Relaxed structures from a DFT study of Si2H6 adsorbed on Si-terminated tetragonal MoSi2(112) precovered with 4.8 Cl per nm²

They can include metastable forms and reference structures, such as a clean host or a free molecule. Learned potentials proposed many of the starting structures, and made any amorphous part.

A slab (Cl6H6Mo24Si62), relaxed in rev-vdW-DF2 with the first 48 atoms held:
98
Lattice="12.8556 0 0 -3.222 9.6417 0 0 0 27.5" pbc="T T F"
Si 3.178 3.18 6
Si 9.606 3.18 6
Si -0.039 6.394 6
Si 6.389 6.394 6
Si 3.172 9.608 6
Si 9.6 9.608 6
Si 5.609 2.397 6.673
Si 12.036 2.397 6.673
Si 2.392 5.611 6.673
Si 8.82 5.611 6.673
Si -0.825 8.825 6.673
Si 5.603 8.825 6.673
Mo 1.581 1.583 7.321
Mo 8.009 1.583 7.321
Mo 4.793 4.797 7.321
Mo 11.22 4.797 7.321
Mo 1.576 8.011 7.321
Mo 8.004 8.011 7.321
Si 3.982 0.769 7.968
Si 10.41 0.769 7.968
Si 0.765 3.983 7.968
Si 7.193 3.983 7.968
Si 3.977 7.197 7.968
Si 10.404 7.197 7.968
Si 3.196 3.199 8.641
Si 9.624 3.199 8.641
Si -0.02 6.413 8.641
Si 6.407 6.413 8.641
Si 3.191 9.627 8.641
Si 9.619 9.627 8.641
Mo 5.597 2.385 9.289
Mo 12.024 2.385 9.289
Mo 2.38 5.599 9.289
Mo 8.808 5.599 9.289
Mo -0.836 8.813 9.289
Mo 5.591 8.813 9.289
Si 1.57 1.571 9.937
Si 7.997 1.571 9.937
Si 4.781 4.785 9.937
Si 11.209 4.785 9.937
Si 1.564 7.999 9.937
Si 7.992 7.999 9.937
Si 4 0.787 10.609
Si 10.428 0.787 10.609
Si 0.784 4.001 10.609
Si 7.212 4.001 10.609
Si 3.995 7.215 10.609
Si 10.423 7.215 10.609
Mo 3.193 3.199 11.239
Mo -0.02 6.415 11.249
Mo 6.407 6.41 11.238
Mo 9.619 9.626 11.248
Mo 9.624 3.199 11.251
Mo 3.192 9.627 11.262
Si 5.621 2.396 11.861
Si 12.042 2.403 11.861
Si 2.398 5.62 11.861
Si 8.825 5.618 11.86
Si -0.816 8.832 11.863
Si 5.604 8.837 11.861
Si 1.571 1.573 12.763
Si 8.002 1.576 12.792
Si 4.775 4.787 12.757
Si 11.213 4.79 12.765
Si 1.576 8.015 12.784
Si 7.995 7.997 12.771
Mo 4.008 0.805 13.134
Mo 10.445 0.795 13.13
Mo 0.792 4.013 13.13
Mo 7.22 4.015 13.128
Mo 4.012 7.222 13.133
Mo 10.434 7.225 13.133
Si 3.137 3.179 13.824
Si 9.591 3.159 13.848
Si -0.053 6.389 13.84
Si 6.384 6.356 13.822
Si 9.589 9.595 13.842
Si 3.166 9.602 13.888
Si -0.765 2.442 14.47
Si 5.544 2.57 14.454
Si 8.895 5.635 14.47
Si 2.423 5.685 14.471
Si 5.771 8.764 14.455
Si -0.797 8.901 14.472
H 8.497 2.075 16.547
Cl 5.313 2.823 16.525
Cl 6.019 8.529 16.526
Cl -0.751 2.437 16.557
Cl 2.424 5.674 16.557
Cl 8.875 5.657 16.555
Cl -0.791 8.898 16.559
H 2.881 9.324 16.745
Si 8.193 1.77 17.986
Si 6.525 0.103 18.125
H 9.458 1.321 18.64
H 7.745 3.034 18.642
H 5.315 0.606 18.842
H 3.806 8.533 18.84

A slab (Cl6H6Mo24Si62), relaxed in rev-vdW-DF2 with the first 48 atoms held:
98
Lattice="12.8556 0 0 -3.222 9.6417 0 0 0 27.5" pbc="T T F"
Si 3.178 3.18 6
Si 9.606 3.18 6
Si -0.039 6.394 6
Si 6.389 6.394 6
Si 3.172 9.608 6
Si 9.6 9.608 6
Si 5.609 2.397 6.673
Si 12.036 2.397 6.673
Si 2.392 5.611 6.673
Si 8.82 5.611 6.673
Si -0.825 8.825 6.673
Si 5.603 8.825 6.673
Mo 1.581 1.583 7.321
Mo 8.009 1.583 7.321
Mo 4.793 4.797 7.321
Mo 11.22 4.797 7.321
Mo 1.576 8.011 7.321
Mo 8.004 8.011 7.321
Si 3.982 0.769 7.968
Si 10.41 0.769 7.968
Si 0.765 3.983 7.968
Si 7.193 3.983 7.968
Si 3.977 7.197 7.968
Si 10.404 7.197 7.968
Si 3.196 3.199 8.641
Si 9.624 3.199 8.641
Si -0.02 6.413 8.641
Si 6.407 6.413 8.641
Si 3.191 9.627 8.641
Si 9.619 9.627 8.641
Mo 5.597 2.385 9.289
Mo 12.024 2.385 9.289
Mo 2.38 5.599 9.289
Mo 8.808 5.599 9.289
Mo -0.836 8.813 9.289
Mo 5.591 8.813 9.289
Si 1.57 1.571 9.937
Si 7.997 1.571 9.937
Si 4.781 4.785 9.937
Si 11.209 4.785 9.937
Si 1.564 7.999 9.937
Si 7.992 7.999 9.937
Si 4 0.787 10.609
Si 10.428 0.787 10.609
Si 0.784 4.001 10.609
Si 7.212 4.001 10.609
Si 3.995 7.215 10.609
Si 10.423 7.215 10.609
Mo 3.198 3.199 11.246
Mo 9.622 3.202 11.246
Mo -0.02 6.414 11.246
Mo 9.621 9.626 11.246
Mo 6.404 6.414 11.254
Mo 3.192 9.623 11.255
Si 5.617 2.401 11.864
Si 12.044 2.406 11.854
Si 2.4 5.619 11.866
Si 8.825 5.619 11.863
Si -0.819 8.833 11.862
Si 5.607 8.828 11.853
Si 1.574 1.576 12.77
Si 8.001 1.574 12.781
Si 4.789 4.792 12.764
Si 11.211 4.792 12.77
Si 1.571 8.008 12.766
Si 7.992 8.005 12.783
Mo 4.012 0.796 13.133
Mo 10.443 0.803 13.112
Mo 0.792 4.01 13.121
Mo 7.221 4.012 13.134
Mo 10.432 7.226 13.131
Mo 4.003 7.223 13.154
Si 3.163 3.168 13.834
Si 9.594 3.173 13.839
Si -0.053 6.382 13.834
Si 9.589 9.6 13.838
Si 6.374 6.383 13.86
Si 3.155 9.599 13.862
Si 5.648 8.905 14.428
Si -0.778 2.451 14.46
Si 5.642 2.463 14.476
Si 2.412 5.64 14.474
Si 8.858 5.674 14.474
Si -0.775 8.871 14.47
Cl -0.775 2.452 16.546
Cl 2.161 5.384 16.545
Cl 5.94 9.184 16.481
Cl 5.635 2.471 16.562
Cl 8.869 5.667 16.56
Cl -0.782 8.871 16.557
H 2.845 8.524 16.72
H 5.274 6.105 16.811
Si 3.197 8.174 18.138
Si 4.873 6.511 18.199
H 1.949 7.707 18.815
H 3.662 9.424 18.813
H 4.387 5.29 18.911
H 6.092 7.013 18.902

A slab (Cl6H6Mo24Si62), relaxed in rev-vdW-DF2 with the first 48 atoms held:
98
Lattice="12.8556 0 0 -3.222 9.6417 0 0 0 27.5" pbc="T T F"
Si 3.178 3.18 6
Si 9.606 3.18 6
Si -0.039 6.394 6
Si 6.389 6.394 6
Si 3.172 9.608 6
Si 9.6 9.608 6
Si 5.609 2.397 6.673
Si 12.036 2.397 6.673
Si 2.392 5.611 6.673
Si 8.82 5.611 6.673
Si -0.825 8.825 6.673
Si 5.603 8.825 6.673
Mo 1.581 1.583 7.321
Mo 8.009 1.583 7.321
Mo 4.793 4.797 7.321
Mo 11.22 4.797 7.321
Mo 1.576 8.011 7.321
Mo 8.004 8.011 7.321
Si 3.982 0.769 7.968
Si 10.41 0.769 7.968
Si 0.765 3.983 7.968
Si 7.193 3.983 7.968
Si 3.977 7.197 7.968
Si 10.404 7.197 7.968
Si 3.196 3.199 8.641
Si 9.624 3.199 8.641
Si -0.02 6.413 8.641
Si 6.407 6.413 8.641
Si 3.191 9.627 8.641
Si 9.619 9.627 8.641
Mo 5.597 2.385 9.289
Mo 12.024 2.385 9.289
Mo 2.38 5.599 9.289
Mo 8.808 5.599 9.289
Mo -0.836 8.813 9.289
Mo 5.591 8.813 9.289
Si 1.57 1.571 9.937
Si 7.997 1.571 9.937
Si 4.781 4.785 9.937
Si 11.209 4.785 9.937
Si 1.564 7.999 9.937
Si 7.992 7.999 9.937
Si 4 0.787 10.609
Si 10.428 0.787 10.609
Si 0.784 4.001 10.609
Si 7.212 4.001 10.609
Si 3.995 7.215 10.609
Si 10.423 7.215 10.609
Mo 3.198 3.198 11.246
Mo 9.623 3.202 11.246
Mo -0.02 6.414 11.246
Mo 9.621 9.626 11.246
Mo 6.404 6.414 11.254
Mo 3.192 9.623 11.254
Si 5.617 2.401 11.864
Si 12.045 2.406 11.853
Si 2.4 5.619 11.866
Si 8.825 5.619 11.863
Si -0.819 8.833 11.861
Si 5.606 8.829 11.853
Si 1.575 1.576 12.772
Si 8.002 1.573 12.783
Si 4.79 4.791 12.765
Si 11.212 4.791 12.77
Si 1.571 8.007 12.765
Si 7.992 8.004 12.781
Mo 4.012 0.796 13.133
Mo 10.444 0.803 13.112
Mo 0.792 4.01 13.121
Mo 7.222 4.012 13.135
Mo 10.432 7.226 13.131
Mo 4.004 7.223 13.154
Si 3.166 3.166 13.835
Si 9.596 3.171 13.839
Si -0.051 6.38 13.834
Si 9.591 9.598 13.838
Si 6.377 6.38 13.861
Si 3.159 9.596 13.861
Si 5.667 8.887 14.428
Si -0.772 2.445 14.46
Si 5.654 2.45 14.475
Si 2.421 5.631 14.474
Si 8.867 5.665 14.474
Si -0.766 8.863 14.47
Cl -0.77 2.446 16.546
Cl 2.164 5.378 16.545
Cl 5.951 9.173 16.481
Cl 5.648 2.456 16.562
Cl 8.877 5.66 16.561
Cl -0.772 8.863 16.557
H 5.289 6.082 16.748
H 2.866 8.504 16.77
Si 4.921 6.454 18.155
Si 3.249 8.123 18.17
H 4.451 5.214 18.845
H 6.16 6.934 18.839
H 2.019 7.642 18.868
H 3.735 9.354 18.864

A slab (Cl6H6Mo24Si62), relaxed in rev-vdW-DF2 with the first 48 atoms held:
98
Lattice="12.8556 0 0 -3.222 9.6417 0 0 0 27.5" pbc="T T F"
Si 3.178 3.18 6
Si 9.606 3.18 6
Si -0.039 6.394 6
Si 6.389 6.394 6
Si 3.172 9.608 6
Si 9.6 9.608 6
Si 5.609 2.397 6.673
Si 12.036 2.397 6.673
Si 2.392 5.611 6.673
Si 8.82 5.611 6.673
Si -0.825 8.825 6.673
Si 5.603 8.825 6.673
Mo 1.581 1.583 7.321
Mo 8.009 1.583 7.321
Mo 4.793 4.797 7.321
Mo 11.22 4.797 7.321
Mo 1.576 8.011 7.321
Mo 8.004 8.011 7.321
Si 3.982 0.769 7.968
Si 10.41 0.769 7.968
Si 0.765 3.983 7.968
Si 7.193 3.983 7.968
Si 3.977 7.197 7.968
Si 10.404 7.197 7.968
Si 3.196 3.199 8.641
Si 9.624 3.199 8.641
Si -0.02 6.413 8.641
Si 6.407 6.413 8.641
Si 3.191 9.627 8.641
Si 9.619 9.627 8.641
Mo 5.597 2.385 9.289
Mo 12.024 2.385 9.289
Mo 2.38 5.599 9.289
Mo 8.808 5.599 9.289
Mo -0.836 8.813 9.289
Mo 5.591 8.813 9.289
Si 1.57 1.571 9.937
Si 7.997 1.571 9.937
Si 4.781 4.785 9.937
Si 11.209 4.785 9.937
Si 1.564 7.999 9.937
Si 7.992 7.999 9.937
Si 4 0.787 10.609
Si 10.428 0.787 10.609
Si 0.784 4.001 10.609
Si 7.212 4.001 10.609
Si 3.995 7.215 10.609
Si 10.423 7.215 10.609
Mo 3.196 3.2 11.248
Mo 9.624 3.198 11.245
Mo -0.021 6.413 11.247
Mo 3.19 9.627 11.244
Mo 6.408 6.414 11.253
Mo 9.618 9.626 11.254
Si 5.615 2.405 11.859
Si 12.044 2.402 11.861
Si 2.399 5.618 11.861
Si 8.825 5.62 11.863
Si -0.82 8.832 11.858
Si 5.612 8.83 11.862
Si 1.573 1.576 12.777
Si 7.999 1.575 12.766
Si 4.787 4.794 12.775
Si 11.212 4.788 12.769
Si 1.566 8.003 12.771
Si 8 8.008 12.777
Mo 4.012 0.799 13.125
Mo 10.437 0.8 13.134
Mo 0.794 4.013 13.129
Mo 7.224 4.01 13.129
Mo 4.003 7.228 13.131
Mo 10.436 7.223 13.137
Si 3.165 3.172 13.84
Si 9.592 3.163 13.834
Si -0.051 6.38 13.841
Si 3.151 9.601 13.834
Si 6.379 6.387 13.851
Si 9.586 9.595 13.86
Si -0.784 2.466 14.467
Si 5.65 2.454 14.466
Si 8.896 5.624 14.469
Si 2.428 5.674 14.469
Si -0.76 8.866 14.454
Si 5.605 8.917 14.467
Cl -0.638 8.898 16.538
Cl 5.653 2.449 16.553
Cl -0.791 2.537 16.551
Cl 8.917 5.492 16.555
Cl 2.422 5.677 16.556
Cl 5.508 8.957 16.551
H 8.975 8.797 16.93
Si 8.708 8.621 18.394
H 7.569 7.67 18.556
H -1.742 6.564 18.887
H 11.526 0.302 18.959
Si -2.28 7.791 19.546
H -1.192 8.812 19.623
H 10.163 7.442 20.939
